First-principles data

r2SCAN run on cubic yttrium oxide in Ia-3, oxygen-site nitrogen, charge -1 (remark: such values missed their lab check, which had only other elements) finished: initial-state Y 3d binding-energy shift from the perfect crystal (mean over 3 atoms 2.2 Å from the defect's centre) = -0.68 eV, initial-state Y 3d binding-energy shift from the perfect crystal (one atom 2.3 Å from the defect's centre) = -0.59 eV